DFT results

Crystal	Symmetry	Case	Theory	VBM depth below vacuum [eV]
Y2Te3	Fddd	(100) surface, 8.6 Å film	AM05	4.8